DFT results

orthorhombic NiAl₃ in Pnma, no. 62; SevenNet-0 (machine-learned potential); formation energy from the elements: -0.42 eV per atom; vs measured: formation enthalpy = -150.6 kJ/mol
rhombohedral La₄AuAg₂Ga in R3̄m, no. 166; SG4 (remark: doubtful: it includes the strain energy of another functional's geometry); formation energy from the elements: -0.43 eV per atom
orthorhombic MgCd₂CuO₄ in Cmmm, no. 65; TPSS (remark: doubtful: it includes the strain energy of another functional's geometry); formation energy from the elements: -1.25 eV per atom
monoclinic Sc₆As₄SeS in C2, no. 5; PBEsol; formation energy from the elements: -1.59 eV per atom
tetragonal Ta₄RhCo in P4/mcc, no. 124; r2SCAN; formation energy from the elements: -0.26 eV per atom
CeCo2Ge2 in I4/mmm; SevenNet-0 (machine-learned potential); formation energy from the elements: -0.62 eV per atom
trigonal Ta₅W₂CN₆ in P3m1, no. 156; LDA (remark: doubtful: it includes the strain energy of another functional's geometry); formation energy from the elements: -1.30 eV per atom
triclinic Pt₆AgAu₃Cu₄ in P1, no. 1; r2SCAN; formation energy from the elements: -0.04 eV per atom
Sn2BiSbSe2S3 in Cm; r2SCAN; formation energy from the elements: -0.34 eV per atom
monoclinic Sn₈Te₅S₃ in Cm, no. 8; r²SCAN+rVV10; formation energy from the elements: -0.35 eV per atom
tetragonal Au₅Zn₄Ge in P4/mmm, no. 123; r2SCAN; formation energy from the elements: -0.11 eV per atom
monoclinic Ge₃C₅ in Cm, no. 8; PBEsol; formation energy from the elements: 0.72 eV per atom
tetragonal SrFeB in P4/nmm, no. 129; HSE06 (remark: doubtful: it includes the strain energy of another functional's geometry); formation energy from the elements: 0.15 eV per atom
rhombohedral Lu₃InO₆ in R3̄, no. 148; r2SCAN; formation energy from the elements: -3.37 eV per atom
tetragonal MoRh₃Zn₂ in P4/mmm, no. 123; optB88-vdW (remark: doubtful: it includes the strain energy of another functional's geometry); formation energy from the elements: -0.35 eV per atom
monoclinic Cs₂TaBr₂I₄ in C2/m, no. 12; PBEsol; formation energy from the elements: -1.26 eV per atom
YRh2Ga2 in P4/nmm; LDA (remark: doubtful: it includes the strain energy of another functional's geometry); formation energy from the elements: -0.78 eV per atom
orthorhombic TiAl₃Co₂Cu₄ in Amm2, no. 38; r2SCAN; formation energy from the elements: -0.37 eV per atom
monoclinic Ti₂Mo₃S₁₀ in Cm, no. 8, sheet, 1 layer; HSE06+D3(BJ) (remark: doubtful: it includes the strain energy of another functional's geometry); formation energy from the elements: -1.03 eV per atom
tetragonal Mg₂TaPt₃ in P4/mmm, no. 123; r2SCAN; formation energy from the elements: -0.82 eV per atom
Ca2Cr3O8 in C2/m; r2SCAN (remark: doubtful: it includes the strain energy of another functional's geometry); formation energy from the elements: -2.55 eV per atom
rhombohedral ZrSHBr in R3m, no. 160; r²SCAN+D3(BJ)-ATM; formation energy from the elements: -1.51 eV per atom
monoclinic Zr₂WTiTe₈ in C2/m, no. 12, sheet, 1 layer; optB86b-vdW (remark: doubtful: it includes the strain energy of another functional's geometry); formation energy from the elements: -0.44 eV per atom
trigonal Sn₃As₂S₆ in P3̄, no. 147; r2SCAN; formation energy from the elements: -0.28 eV per atom